Calculated properties

| Formula | Space group | Method | Maximum acousto-optical figure of merit n⁶p²/(ρv³) for longitudinal sound waves [10⁻¹⁵ s³/kg] | max. Brillouin FOM (n⁷p²/ρv) [10⁻⁹ m² s/kg] |
|---|---|---|---|---|
| KCuS (potassium copper sulfide) | No. 62 | r2SCAN+rVV10 | 241.3 | 1906.4 |